r2SCAN with a full core hole run on amorphous In-Zn oxide (In:Zn = 5:1), O atom (neighbours In at 2.06 Å (which has 6 O), In at 2.07 Å (5 O), In at 2.13 Å (5 O)), defect-free, quenched sample 6, 1 eV broadening, energy scale calibrated to ZnO's measured peak (remark: such values missed their lab check; a learned potential made the glass) finished: O K-edge onset energy (σ = 0.25 Mb) = 531.36 eV, centre of gravity of the oxygen K-edge X-ray absorption spectrum over 528–548 eV = 538.25 eV, O K-edge XAS peak position (1st of 3 peaks) = 533.4 eV, hν at the 2nd of 3 O K-edge absorption maxima = 536.9 eV, O K-edge XANES peak position (peak 3 of 3) = 539.4 eV
LAK with a full core hole on r2SCAN geometries run on In-Ga-Zn oxide (amorphous, 1:4:1 metal atomic ratio), O atom (neighbours Ga at 1.80 Å (which has 4 O), Ga at 1.86 Å (4 O), In at 2.50 Å (6 O)), defect-free, quenched sample 1, 1 eV broadening, energy scale calibrated to ZnO's measured peak (remark: such values missed their lab check; a learned potential made the glass) finished: O K-edge onset energy (σ = 0.25 Mb) = 532.05 eV, centre of gravity of the oxygen K-edge X-ray absorption spectrum over 528–548 eV = 538.26 eV, O K-edge XAS peak position (1st of 4 peaks) = 533.9 eV, hν at the 2nd of 4 O K-edge absorption maxima = 536.9 eV, O K-edge XANES peak position (peak 3 of 4) = 542.2 eV, X-ray absorption peak energy Ep (O K edge, 4th of 4 peaks) = 546.1 eV